Computed values

formula, theory, volume at 300 K with vibrations by r2SCAN [Å³ per atom]
NaCl-type SnAs, "r2SCAN+rVV10, at 300 K with vibrations", 23.83